DFT results

Crystal  Space group  Case  Theory  Remark  Energy of substitution [eV]
CoNi<sub>2</sub>S<sub>4</sub>  Fddd  Fe dopant on a Co site (FeCo), on 1 of 4 sublattice sites  r²SCAN  doubtful  0.32